[PBEsol ΔSCF on r2SCAN+rVV10 geometries] amorphous HfO2 surface at a coverage of 6.7 OH per nm², surface O atom (bonded to Hf, and to Si of the adsorbate; 0.2 Å above the adsorbate-free surface's top heavy atom) beside reacted SiBr4 (split into Br3Si (on O) and Br (on Hf)), coverage 0.84 per nm² (remark: its lab check passed, but had no case like this; one small patch, and a learned potential made the glass; other products may be lower): O 1s core-level binding energy (CLBE, from the surface's pre-adsorption vacuum level, aligned to one measured peak) = 535.31 eV, ΔEB(O 1s) relative to the substrate line = 0.80 eV